Calculated properties

formula  symmetry  system  theory  average isomer shift relative to InSb [mm/s]
Ag2SrSb2  P4/nmm, No. 129  121Sb Mössbauer spectroscopy  r2SCAN+rVV10  -0.31
Ba2InGa2Sb4  C2/m  121Sb Mössbauer spectrum  r2SCAN+rVV10  -0.36
ordered Cs0.5Rb0.5CaSb  P4mm, No. 99  121Sb Mössbauer spectroscopy  r2SCAN+rVV10  1.33
Sc5LaSb6  C2/m, No. 12  121Sb Mössbauer spectroscopy  r2SCAN+rVV10  1.19
ZnRuSb6  C2/m, No. 12  121Sb Mössbauer spectroscopy  r2SCAN+rVV10  -1.10
Ba3Sn2Sb4  C2/c  121Sb Mössbauer spectrum  r2SCAN+rVV10  0.26
Fe7Sb10O18Cl8  P-1  121Sb Mössbauer spectrum  r2SCAN+rVV10  -4.13
Ba8Sb5Br  I-4, No. 82  121Sb Mössbauer spectroscopy  r2SCAN+rVV10  1.18
Rh2TaYSb2  Pmn2_1, No. 31  121Sb Mössbauer spectroscopy  DFT-r2SCAN  2.32
BiPt4La2Sb3  P-4m2, No. 115  121Sb Mössbauer spectroscopy  DFT-r2SCAN  1.23
Ba2Rh3PdSb4  P-4m2  121Sb Mössbauer spectrum  DFT-r2SCAN  1.04
Pd3MnCa2Sb4  P-4m2, No. 115  121Sb Mössbauer spectroscopy  DFT-r2SCAN  0.47
Pd2Sr3Sb3  Cmcm, No. 63  121Sb Mössbauer spectroscopy  r2SCAN+rVV10  0.89
AgPt4La2Sb3  P-4m2, No. 115  121Sb Mössbauer spectroscopy  DFT-r2SCAN  2.04
AgNiSb4  P2_1/c, No. 14  121Sb Mössbauer spectroscopy  DFT-r2SCAN  -1.67
CsCd4Sb3  P4/mmm  121Sb Mössbauer spectrum  r2SCAN+rVV10  -0.10
Zn2Ca3Sb4  C2/m, No. 12  121Sb Mössbauer spectroscopy  r2SCAN+rVV10  0.19
Rh4SiSb3  Pm  121Sb Mössbauer spectrum  DFT-r2SCAN  1.13
Ag7Sb9O25  R3m  121Sb Mössbauer spectrum  DFT-r2SCAN  7.43
Y8Sb3Te4  C2/m, No. 12  121Sb Mössbauer spectroscopy  r2SCAN+rVV10  1.64
BiSnSb2  P4/mmm, No. 123  121Sb Mössbauer spectroscopy  r2SCAN+rVV10  -1.69
TlAuSb  Pna2_1, No. 33  121Sb Mössbauer spectroscopy  r2SCAN+rVV10  -0.98
RhBaSb2  Cmcm, No. 63  121Sb Mössbauer spectroscopy  r2SCAN+rVV10  0.17
MnLa6Sb15  Imm2, No. 44  121Sb Mössbauer spectroscopy  r2SCAN+rVV10  -0.89